DFT results

Compound  Symmetry  System  Theory  Remark  Energy of substitution [eV]
C3 Hf1 Nb1 Ta1  P3m1  silicon replacing carbon (site 5 of 6), 1/24 substitution  r2SCAN+SOC  doubtful: it includes the strain energy of another functional's geometry  2.69
Ca2PdCuP2  P-6m2  Mg substituting for Ca, 1 in 18  PET-OMat-S (machine-learned potential)  -  1.28
Au1 La5 Rh2  Fmmm  silver replacing rhodium, 1/8 substitution  SevenNet-0 (machine-learned potential)  doubtful: it relaxed to a cell whose proportions differ from the given one's by over 8%  1.28
epsilon-CoSi  -  bismuth replacing cobalt, 1/16 substitution  LAK  doubtful: it includes the strain energy of another functional's geometry  8.64
Cr3Si-type Nb3Pt  -  germanium replacing niobium, 1/24 substitution  PET-MAD-S 1.6 (machine-learned potential)  -  0.01
Ge2 Hf1 Ta2  P4/mbm  antimony replacing germanium, 1/12 substitution  r2SCAN meta-GGA  -  1.78
KCuH2  I-42d  Mg substituting for Cu, 1 in 8  r2SCAN meta-GGA  -  1.48
Au1 In2 Pd1  P4/mmm  manganese replacing palladium, 1/8 substitution  HSE06 hybrid DFT  doubtful  1.87